LaIrS3 (Cmcm, #63) (temperature: 300) was studied in r²SCAN, where its ratio of the best direction's lattice thermal conductivity to the worst's at 300 K by the Boltzmann equation in r2SCAN equals 2.56, its share of the lattice thermal conductivity that is tunnelling between modes at 300 K by the Boltzmann equation in r2SCAN equals 1 % and its share of the heat-carrying phonons' scattering that is by four-phonon collisions at 300 K by the Boltzmann equation in r2SCAN equals 6 %. chalcopyrite AgGaSe2 (I-42d) (temperature: 300) was studied in r²SCAN, where its ratio of the best direction's lattice thermal conductivity to the worst's at 300 K by the Boltzmann equation in r2SCAN equals 1.12, its share of the lattice thermal conductivity that is tunnelling between modes at 300 K by the Boltzmann equation in r2SCAN equals 16 % and its share of the heat-carrying phonons' scattering that is by four-phonon collisions at 300 K by the Boltzmann equation in r2SCAN equals 34 %.